First-principles data

Calculations on scandium-doped tetragonal HfO$_{2}$ (space group P42/nmc) with Sc on 12.5% of its cation sites and compensating vacancies on 3.12% of its O sites (clamped to the polar phase's (001) plane at -2% biaxial strain, in its own lowest orientation, one quasi-random Hf28Sc4O62 cell) with r2SCAN+rVV10 (remark: the tetragonal cell is distorted, and is tetragonal only on average) yield a mass per unit volume of 9.886 g/cc and an effective polar phonon frequency ω$_{eff}$ of 238 1/cm.
With r2SCAN, we obtain for an O atom (bonded to 2 In, 1 Ga and 1 Zn; 3.57 Å from the defect) at an O vacancy holding one H (charge +1; as H on metal; the missing O was bonded to 2 In and 2 Zn; nearest metals In at 1.9 Å, Zn at 1.9 Å, In at 2.4 Å, Zn at 2.4 Å and Zn at 3.7 Å) in amorphous mixed oxide of indium, gallium and zinc in the atomic proportions 2:1:3 (remark: not checked against measurements; a learned potential made the glass; without the cell's charged background, about 0.2 eV higher per unit of positive charge; with the core hole its sign may differ) an initial-state ΔBE(O 1s) vs. the O mean in the defect-free film of -0.09 eV and an initial-state O 1s core-level binding energy shift relative to the same atom in the defect-free structure of -0.13 eV.
Calculations on gas-phase CO⁺ formation via e⁻ + RhBr(CO) → RhBr + CO⁺ + 2e⁻ with CCSD(T)//ωB97X-D3(BJ) (remark: not checked against measurements) yield a thermodynamic threshold (T = 0 K) of 15.87 eV.
Calculations on the V$_{\mathrm{Ge}}$ defect in diamond-cubic Ge (Fd$\bar{3}$m) (at the measured lattice, charge -1, spin 1/2, about Cs symmetry, nucleus: Ge with 4 Ge at 2.46 to 2.53 Å, 5.75 Å from the atom with the most spin) with HSE06 (remark: probably depends on the cell's size; sensitive to the k-mesh; the isotropic part lacks core polarization) yield a ⁷³Ge hyperfine principal value A$_{1}$ (ordered by increasing magnitude) of -15.0 MHz, an intermediate-magnitude principal value of the ⁷³Ge hyperfine tensor of -15.1 MHz and a germanium-73 hyperfine interaction along the principal axis of strongest coupling of -21.0 MHz.
With r2SCAN, we obtain for an O atom (bonded to 1 In, 1 Ga and 2 Zn; 3.09 Å from the defect) at interstitial H (charge -1; as a hydroxyl; nearest metals Ga at 2.3 Å, Zn at 2.5 Å, Zn at 2.5 Å, Zn at 2.5 Å and Ga at 2.6 Å) in amorphous In-Ga-Zn oxide (In:Ga:Zn = 4:2:3) (remark: not checked against measurements; a learned potential made the glass; it may ionize in a larger cell; metals trap two of the electrons, and in HSE06 such forms are almost never as stable as charge +1; without the cell's charged background, about 0.2 eV higher per unit of positive charge; with the core hole its sign may differ) an initial-state ΔBE(O 1s) vs. the O mean in the defect-free film of 0.17 eV and an initial-state O 1s core-level binding energy shift relative to the same atom in the defect-free structure of 0.29 eV.
With r2SCAN, we obtain for Sc$_{3}$As$_{2}$ (Pnma) (r2SCAN structure, axes b < a < c) a specific Sharvin conductance, (111) plane of 0.303 ×10¹⁵ S/m².
Calculations on a single Mo adatom on α-cristobalite SiO2(101) with 4.9 Cl per nm² (unreacted with the surface) with r2SCAN+rVV10 (remark: this method missed its lab check; rests on an intact structure that is metastable against reacting with the surface) yield a single-atom adsorption strength relative to the gas-phase atom (higher = more strongly bound) of 0.24 eV.
With r2SCAN+rVV10, we obtain for Ni5 cluster on Mo(110) (unreacted with the surface) (remark: this method missed its lab check) an energy of the heaped or upright form less the flat-lying form of 1.05 eV.
With PBEsol on r2SCAN geometries, we obtain for Pt on Al's site at the antiphase boundary on (112) in NiAl (Pm-3m) (with a shift of 1/2[11-1]) (remark: not checked against measurements; may be too low, as whole planes slid) an E$_{seg}$ at the site nearest the fault plane, negative for binding of -0.708 eV.
With r2SCAN+rVV10, we obtain for wurtzite AlN doped with La (8.33% of all cation sites), with the dopants restricted to alternating c-planes (stress-free, Al44La4N48 cell, single domain) (remark: this method missed its lab check) a piezo coefficient d33 of 4.7 pm/V, a piezo coefficient d31 of -2.2 pm/V, a piezo coefficient d15 of -5.2 pm/V and a d33,f (clamped film, along c) of 3.50 pm/V.
Calculations on the reaction SiH2(g) → SiH2* (addition to dangling bonds; the Si atom bridges the two sites) at the two atoms of the upper terrace's last dimer (bare Si and bare Si) on clean Si(001)-(2×1) with rebonded SB steps (4.73 nm² cell) with r2SCAN+rVV10 (remark: the steps were kept buckled, though a level form with spins is lower in some methods) yield a Si–Si interatomic distance in the product geometry, shorter of the two new bonds of 2.33 Å and a newly formed Si–Si bond length in the product (longer of two) of 2.33 Å.
With r2SCAN, we obtain for a Zn atom (bonded to 4 O; 2.95 Å from the defect) at interstitial H (charge -1; as a hydroxyl; nearest metals Zn at 2.4 Å, Zn at 2.4 Å, Zn at 2.4 Å, Ga at 2.9 Å and Zn at 2.9 Å) in amorphous Ga-Zn oxide (Ga:Zn = 1:5) (remark: such values missed their lab check; a learned potential made the glass; metals trap two of the electrons, and in HSE06 such forms are almost never as stable as charge +1) a C_Q(⁶⁷Zn) of 21.3 MHz and an EFG asymmetry parameter η of 0.15.
With HISS, we obtain for an unsaturated bond on a Si atom bonded to three O atoms, close to the interface of SiO$_{2}$ on Si$_{0.75}$Ge$_{0.25}$(001) strained to match Si (3.6 Å into the amorphous SiO2 from interface 2) (remark: one site in one model; one charge is only metastable; the same calculation in HSE06 missed its lab check) an E$_{t}$ − E$_{v}$ (0/-1), Si$_{0.75}$Ge$_{0.25}$ of 2.00 eV.
Calculations on an O atom (bonded to 1 In, 1 Ga and 1 Zn at 1.84 to 2.07 Å) (the lower in coupling of 2 such) in amorphous In-Ga-Zn oxide (In:Ga:Zn = 1:4:1) (defect-free, quenched sample 1) with LAK on r2SCAN geometries (remark: such values missed their lab check; a learned potential made the glass) yield a ¹⁷O quadrupolar coupling constant C_Q of 2.95 MHz.
With r2SCAN+rVV10, we obtain for butanal adsorbed on bare monoclinic WO3(001) (coverage 0.92 per nm², intact) a min. d(O–W), adsorbate O to surface W of 2.26 Å, a largest C-C bond length change upon adsorption of -0.023 Å, a largest change in C–O bond distance upon adsorption of 0.022 Å and a largest change in C–H bond distance upon adsorption of -0.014 Å.
Calculations on thermal ALD of NiSi$_{2}$ on Si-terminated NiSi$_{2}$(111) using Ni(CH$_{2}$CHCH$_{2}$)$_{2}$ and then Si$_{2}$H$_{6}$ (doses: 10 Pa for 2 s then 100 Pa for 10 s, with 5 s purges) with a mean-field microkinetic model on RPBE//rev-vdW-DF2 (worse than guessing on published processes) (remark: this model missed its lab check; growth from the precursor alone may be false; the model has no sink for the precursor's carbon, so any that stays limits growth; saturation is unsure, as dense layers rebuild the surface; unlimited, CVD-like growth from an endless supply of gas, off the film's composition) yield a net Ni loading per cycle at T = 400 °C of 1200 atoms/nm² and a net Si loading per cycle at T = 400 °C of 0.016 atoms/nm².